Calculated properties

compound & space group & functional & formation energy [eV per atom] \\
\hline
ScCuAg & I4mm & DFT (r2SCAN) & -0.24 \\
CuPtO2 & Pmna & r²SCAN+U & -0.74 \\
SnAu₇Sr₂ & P4̄m2 & DFT (r2SCAN) & -0.52 \\
Rh₂SrSi & P6₃/mmc & DFT (r2SCAN) & -0.77 \\
NpGa₂InCl₆ & R3 & r²SCAN+rVV10 & -1.44 \\
BiLa₂As & P6₃/mmc & r²SCAN+rVV10 & -1.48 \\
AlMn₄GeC₂ & P6̄m2 & DFT (r2SCAN) & -0.12 \\
Rh₃Y₄ & I4̄3d & DFT (r2SCAN) & -0.75 \\
Zn(HSO4)2 & P21/c & DFT (r2SCAN) & -1.38 \\
Mg2NiO4 & Imma & r²SCAN+U & -2.03 \\
UMn₂Na₃S₆ & C2/m & DFT (r2SCAN) & -1.44 \\
MnSiF₆ & P2₁/c & r²SCAN+U & -3.28 \\
PtCuSr₂O₆ & R3̄ & DFT (r2SCAN) & -1.63 \\
NiSr₂H₆ & Cmce & DFT (r2SCAN) & -0.53 \\
ordered Y₂Sn₀.₂₅Ge₀.₇₅Te & R3̄m & r²SCAN+rVV10 & -1.39 \\
BiPd₉Cr₂ & P4/mmm & DFT (r2SCAN) & -0.18 \\